First-principles data

| Crystal | Symmetry | Method | Result |
|---|---|---|---|
| Co4Rh3 | I4/mmm | r2SCAN | permittivity at 633 nm (ε1) -15; permittivity at 633 nm (ε2) 26 |
| ZnMnIn4Se8 | P-4 | r2SCAN+rVV10 | mean spins with what they induce (Mn) 5 μB |